Simulation summary

## OH-terminated amorphous Al2O3 (7.2 OH nm⁻²), reaction WF6 → WF5* + F* at a full inhibitor layer of aniline (bound by aniline + OH* → C6H6N* + H2O; 4.5 per nm²), less one molecule per cell,, 1.11 nm² surface unit cell
r2SCAN+rVV10 results
remark: an unconfirmed saddle; one patch of a glass that a learned potential made; the slab has a lower form
transition-state Bader charge of the reacting O atom: -1.47 e
transition-state Bader charge of the reacting Al atom: 2.60 e
transition-state Bader charge of the reacting W atom: 3.21 e
transition-state Bader charge of the reacting F atom: -0.87 e

## Al2O3/SiO2 on a (001)-oriented silicon substrate, mean line of the regular Si atoms inside the amorphous SiO2 on the channel's upper face in a stack
PBEsol ΔSCF on HSE06 geometries results
remark: one small model of the interface; the frozen core made Si's shifts 12% too large in test molecules; includes this model's interface dipole
EB − ⟨EB⟩ for Si 2p (average taken inside the Si layer): 3.55 eV